Calculated properties

formula; symmetry; method; net magnetic moment [μB/atom]
KAg3Sn4Ge3Si3As12; C2, monoclinic; r²SCAN+rVV10; 0.00
Ga2(CN2)3; R-3c; HSE; 0.00
ReB3; P-3m1, trigonal; r²SCAN; 0.00
HgSnSe3; C222, orthorhombic; r²SCAN+rVV10; 0.00
Th2Sn5N2; I4/mmm, tetragonal; r²SCAN+rVV10; 0.00
Cu5ZnO8; I-4m2; r²SCAN+U; 0.00
ScTi4N5; C2/m, monoclinic; r²SCAN; 0.00
AuInO2; R-3m, rhombohedral; r²SCAN+rVV10; 0.00
Y8Pt8O27; P-4m2, tetragonal; r²SCAN; 0.02
Cu5CoGa2S8; I-4m2; r²SCAN; 0.00
LiHfZrIr2CuSn2; R3m, rhombohedral; r²SCAN+rVV10; 0.00
WO3; Pbcm; HSE; 0.00
Ca2Sn; Pnma; r²SCAN; 0.00
Ag2NbMo2Te6; C2/m, monoclinic; r²SCAN+rVV10; 0.00
Sc3BN; R-3m, rhombohedral; GGA-PBEsol; 0.00
CdGaAsTe; R3m, rhombohedral; HSE; 0.00
Ba3AlN3; P21/c, monoclinic; r²SCAN; 0.00
Ge31Si; I-43m; r²SCAN; 0.00
TiV2C3; P21/m, monoclinic; GGA-PBEsol; 0.00
CdGa2GeAs4; I-42m; r²SCAN; 0.00
CuGa4As3Se2; I-4m2, tetragonal; HSE; 0.00
Ca2SnSiO4I2; P-1, triclinic; r²SCAN+rVV10; 0.00
Cu4MgNiGa2S8; I-4m2; r²SCAN; 0.00
Ti3TaFe2NiIrAs4; P2, monoclinic; r²SCAN; 0.00
CsZnPbSb; I4/mmm; r²SCAN+rVV10; 0.00
Pd2Zn; I4/mmm, tetragonal; DFT-LDA; 0.00
Mn3Co4As4; R3m, rhombohedral; r²SCAN; 0.00
LiAgTiO3; R3c; HSE; 0.00
Na4SrBi2; Fd-3m, cubic; HSE06+D3; 0.00
Ni2Be3Si; P31m, trigonal; r²SCAN; 0.00
BaPd; Fm-3m, cubic; r²SCAN; 0.00
CdZn3Sb8O16; P222, orthorhombic; r²SCAN; 0.00